Simulation summary

When a 2D form of antimony selenide (Pnma) (1-layer slab) is calculated with HSE06@PBE, the electron affinity is 4.12 eV. As measured, Sb2Se3 (Pnma) has an electron affinity of 4.15 eV.
When the (10-10) surface of wurtzite AlN (P63mc) (5.4 Å film) is calculated with PBEsol, the electron affinity is 3.21 eV. In experiments on AlN (wurtzite, P63mc), the electron affinity is 1.9 eV (298 K).
When a 2D form of Na₂ReIBr₅ is calculated with PBE, the electron affinity is 5.06 eV.
When the (010) surface plane of Na₃Ag₂Cl₅ (Immm) (11.0 Å thick film) is calculated with PBE, the electron affinity is 3.02 eV.
We ran r2SCAN on a film, in (110) orientation, of Ge₂N₂O (≈9 Å thick, N → P substitution at the outermost N sites) and found that its electron affinity is 5.03 eV.
We ran PBEsol on the (001) surface plane of baddeleyite-type TaNO (5.1 Å thick film) and found that its electron affinity is 5.01 eV.
When the (11-20) surface plane of MgCd₂Te₃ (P3m1) (9.3 Å thick film) is calculated with PBE+D3(BJ), the electron affinity is 3.74 eV.
We ran revPBE on a 2D form of Sb₂SSeTe (remark: doubtful) and found that its electron affinity is 4.28 eV.
When the (110) surface plane of zinc-blende silicon carbide (9.3 Å thick hydrogen-passivated film) is calculated with r2SCAN, the electron affinity is 2.88 eV.
When the (111) surface plane of diamond cubic silicon (9.4 Å thick hydrogen-passivated film) is calculated with r2SCAN, the electron affinity is 3.64 eV.
When the (110) surface plane of gallium antimonide-I (17.1 Å thick film) is calculated with HSE06@PBE, the electron affinity is 3.72 eV. Experiment gives it an electron affinity of 4.06 eV (single crystal, (110) face, photoelectric threshold minus gap).
When a sheet of CaH2O2 (P-3m1) (2 layers) is calculated with PBE+D3(BJ), the electron affinity is 1.17 eV.
We ran r²SCAN+rVV10 on a 2D form of platinum disulfide (P-3m1) (2L) and found that its electron affinity is 4.84 eV.
We ran PBE+D3(BJ) on the (10-10) surface plane of cinnabar-type mercury telluride (6.5 Å thick film) and found that its electron affinity is 4.28 eV. In the lab, HgTe (F-43m) shows an electron affinity of 5.5 eV.
When the (001) surface plane of α-tin (10.0 Å thick hydrogen-passivated film) is calculated with PBE, the electron affinity is 4.43 eV.
When a film, in (110) orientation, of indium antimonide (thickness ≈ 12 Å) is calculated with PBE+D3(BJ), the electron affinity is 3.70 eV.